Simulation summary

| Formula | Symmetry | System | observed | Method | Remark | Result |
|---|---|---|---|---|---|---|
| Hf1 N4 Y3 | Cmmm | - | - | r²SCAN | - | N(E) within ~0.2 eV of E_F 0.136 states/eV per atom |
| Mg3 Mn1 Y2 | P4/mmm | - | - | r²SCAN | doubtful: it relaxed to a cell whose proportions differ from the given one's by over 8% | net spin moment 0.60 μ_B/atom |
| Cu1 Ir2 Ta1 | Fm-3m | - | - | PET-OMat-S (machine-learned potential) | - | C11 243.4 GPa; C12 255.7 GPa; C44 144.7 GPa |
| Cs3H2F | Immm | -0.75% biaxial strain in the (001) plane | - | GGA-PBEsol | - | theoretical minimum direct band gap 2.646 eV |
| Ba3 Cd1 Sb4 Zn1 | Cm | - | - | r²SCAN | - | mean Zn–neighbor distance (4 nearest neighbors) 2.843 Å; mean Cd–neighbor distance (4 nearest neighbors) 2.914 Å |
| Mg1 O2 Zn1 | C2/m | -2% uniaxial strain along [010] | - | r²SCAN | - | ΔE vs. the undeformed cell 3.462 meV/atom; uniaxial stress (+ tensile, − compressive) -5.784 GPa |
| Ag2 Rb2 Se1 Te1 | P-6m2 | -3% biaxial strain in the (10-10) plane | - | r²SCAN | without LO-TO splitting | highest-frequency Γ mode without LO–TO splitting 164 1/cm |
| Hg8 S1 Se7 | P3m1 | on the lattice of Cd8SSe7 | - | CAM-B3LYP | - | theoretical band gap 2.12 eV |
| Ca1 N4 Sr1 Zr2 | P4mm | - | - | r²SCAN | - | lowest zone-centre optic mode frequency (negative when imaginary) -81.84 1/cm |
| Sn2Si3C4Ge | R3m | at 6 GPa | - | OFR2 | - | N(E) within ~0.2 eV of E_F 0.112 states/eV per atom |
| Ga1 N1 | - | -2.4% uniaxial strain along [1-100] | unstrained Ga1 N1 (P63mc): band gap = 3.44 eV (direct) | WC | - | theoretical minimum direct band gap 1.884 eV |
| Ga1 Rh2 Zr1 | I4/mmm | - | - | mBEEF | - | atomic volume 15.3 Å^3/atom |
| Au1 K1 O2 | C2/m | - | - | GGA-PBEsol | - | extinction coefficient at 193 nm 1.040; n_∞ (orientational average) 2.051 |
| Ga2PSb | Cm | - | - | LDA | - | formation energy per atom -0.22 eV/atom |
| Hg1 Mg1 Se4 Zn2 | P3m1 | - | - | MACE-MPA-0+D3(BJ) (machine-learned potential) | - | Voigt–Reuss–Hill shear modulus 16.46 GPa; Hill-averaged Young's modulus 44.83 GPa; C11 76.35 GPa; C12 45.41 GPa; C13 36.60 GPa; C33 95.92 GPa |
| La1 Mg1 N1 O1 | Pmc21 | - | - | vdW-DF3-opt2 | - | atomic volume 16.4 Å^3/atom |
| NiAs-type TiAs | P63/mmc | - | - | GGA-PBEsol | - | atomic volume 17.1 Å^3/atom |
| LaScSe3 | Pnma | - | - | r²SCAN | - | low-frequency dielectric constant 22.7 |
| Cd3 Mg2 Se5 | R3m | +2.4% shear strain between [1-100] and [11-20] | - | PET-OMat-S+D3(BJ) (machine-learned potential) | - | ΔE vs. the undeformed cell 0.852 meV/atom; shear stress component 0.406 GPa |
| tetragonal Ag2CdI4 | I-42m | - | - | GGA-PBEsol | - | atomic volume 36.1 Å^3/atom |
| CrB-type VB | - | +2.4% biaxial strain in the (100) plane, other dimensions held | - | GGA-PBEsol | without LO-TO splitting | highest-frequency Γ mode without LO–TO splitting 731 1/cm |
| AsSeCl | P3m1 | at 3 GPa | - | DSH | - | theoretical minimum direct band gap 1.614 eV |
| Cs1 Lu1 Se1 Te1 | R3m | - | - | PET-MAD-S 1.6 (machine-learned potential) | - | incompressibility 35 GPa |
| TiAs2S6 | R3 | +1.5% biaxial strain in the (0001) plane | - | HSE06+D3 | - | atomic volume 25.2 Å^3/atom |